First-principles data

c-Zr3N4 (I-43d), Fe substituting for Zr, 1 in 12 by GGA-PBEsol (remark: doubtful: the moment doesn't fit the electron count, so bands are partly filled on this k-mesh) → net spin moment of the cell 4.14 μB, largest spin moment on one atom 2.981 μB
PtI2Br (C2/c) by r²SCAN → mean electron effective mass 0.43 electron masses